DFT results

LiTlCl4 (space group C2/m), sheet, 3 layers by optB86b-vdW -> calculated E_g^dir 2.306 eV
Ti₇NbN₈ (space group R3̄m) by AM05 -> D(E) averaged from about 0.4 eV below to about 0.4 eV above E_F 0.424 states/eV per atom
La₂CoAlO₆ (space group R3̄) by MACE-MPA-0 (machine-learned potential) -> compression modulus 139 GPa
WAs₂ (space group C2/m), substitutional Fe on the W site, 1 out of 12 by DFT-HSE06 -> energy of substitution 1.4 eV